DFT results

[r2SCAN+U and HSE06] Sr3TiV2O9 (C2): centre of the most intense infrared absorption band = 256 cm^-1, infrared intensity IIR of the strongest IR-active phonon = 5570 km/mol, sum of infrared (IR) band intensities = 29054 km/mol, highest infrared-active longitudinal optical mode frequency = 826 cm^-1
[r2SCAN+rVV10 and r2SCAN] CsCu3S2 (P-3m1): centre of the most intense infrared absorption band = 355 cm^-1, infrared intensity IIR of the strongest IR-active phonon = 194 km/mol, sum of infrared (IR) band intensities = 339 km/mol, highest infrared-active longitudinal optical mode frequency = 441 cm^-1
[r2SCAN+U and HSE06] Ca2TaVO6 (P-1): centre of the most intense infrared absorption band = 589 cm^-1, infrared intensity IIR of the strongest IR-active phonon = 980 km/mol, sum of infrared (IR) band intensities = 12049 km/mol, highest infrared-active longitudinal optical mode frequency = 779 cm^-1
[r2SCAN and HSE06] Gd3BiO7 (Cmcm, #63): centre of the most intense infrared absorption band = 231 cm^-1, infrared intensity IIR of the strongest IR-active phonon = 1701 km/mol, sum of infrared (IR) band intensities = 8965 km/mol, highest infrared-active longitudinal optical mode frequency = 673 cm^-1
[r2SCAN+rVV10 and r2SCAN] Ba3Sr2CaS6 (C2/m, #12): centre of the most intense infrared absorption band = 175 cm^-1, infrared intensity IIR of the strongest IR-active phonon = 887 km/mol, sum of infrared (IR) band intensities = 4555 km/mol, highest infrared-active longitudinal optical mode frequency = 287 cm^-1
[r2SCAN+rVV10 and r2SCAN] CuAlBr4 (P-42c): centre of the most intense infrared absorption band = 378 cm^-1, infrared intensity IIR of the strongest IR-active phonon = 385 km/mol, sum of infrared (IR) band intensities = 896 km/mol, highest infrared-active longitudinal optical mode frequency = 414 cm^-1
[r2SCAN+rVV10 and HSE06] linarite (PbCu(SO4)(OH)2): centre of the most intense infrared absorption band = 3013 cm^-1, infrared intensity IIR of the strongest IR-active phonon = 3221 km/mol, sum of infrared (IR) band intensities = 9939 km/mol, highest infrared-active longitudinal optical mode frequency = 3574 cm^-1
[r2SCAN+rVV10 and r2SCAN] 3R-molybdenum sulfide selenide: centre of the most intense infrared absorption band = 353 cm^-1, infrared intensity IIR of the strongest IR-active phonon = 41.9 km/mol, sum of infrared (IR) band intensities = 67.2 km/mol, highest infrared-active longitudinal optical mode frequency = 443 cm^-1
[r2SCAN+U and HSE06] SnMoO4 (Cmmm, #65): centre of the most intense infrared absorption band = 453 cm^-1, infrared intensity IIR of the strongest IR-active phonon = 2160 km/mol, sum of infrared (IR) band intensities = 6515 km/mol, highest infrared-active longitudinal optical mode frequency = 767 cm^-1
[DFT (r2SCAN)] AuGeP (C2, #5): centre of the most intense infrared absorption band = 193 cm^-1, infrared intensity IIR of the strongest IR-active phonon = 44.3 km/mol, sum of infrared (IR) band intensities = 210 km/mol, highest infrared-active longitudinal optical mode frequency = 431 cm^-1
[r2SCAN+U and PBEsol+U] Ba2CoO4 (Pnma): centre of the most intense infrared absorption band = 649 cm^-1, infrared intensity IIR of the strongest IR-active phonon = 783 km/mol, sum of infrared (IR) band intensities = 3920 km/mol, highest infrared-active longitudinal optical mode frequency = 726 cm^-1
[DFT (r2SCAN)] KHoP4O12 (C2/c, #15): centre of the most intense infrared absorption band = 1013 cm^-1, infrared intensity IIR of the strongest IR-active phonon = 1984 km/mol, sum of infrared (IR) band intensities = 12803 km/mol, highest infrared-active longitudinal optical mode frequency = 1358 cm^-1
[r2SCAN+rVV10 and r2SCAN] In4AsP3 (Amm2, #38): centre of the most intense infrared absorption band = 297 cm^-1, infrared intensity IIR of the strongest IR-active phonon = 703 km/mol, sum of infrared (IR) band intensities = 2865 km/mol, highest infrared-active longitudinal optical mode frequency = 335 cm^-1
[r2SCAN+rVV10 and r2SCAN] RbErZnTe3 (Cmcm, #63): centre of the most intense infrared absorption band = 106 cm^-1, infrared intensity IIR of the strongest IR-active phonon = 233 km/mol, sum of infrared (IR) band intensities = 776 km/mol, highest infrared-active longitudinal optical mode frequency = 198 cm^-1
[DFT (r2SCAN)] La3ZnAlS7 (P6_3, #173): centre of the most intense infrared absorption band = 229 cm^-1, infrared intensity IIR of the strongest IR-active phonon = 1565 km/mol, sum of infrared (IR) band intensities = 5719 km/mol, highest infrared-active longitudinal optical mode frequency = 487 cm^-1
[DFT (r2SCAN)] Bi2GeO5 (C2/c, #15): centre of the most intense infrared absorption band = 352 cm^-1, infrared intensity IIR of the strongest IR-active phonon = 744 km/mol, sum of infrared (IR) band intensities = 8074 km/mol, highest infrared-active longitudinal optical mode frequency = 804 cm^-1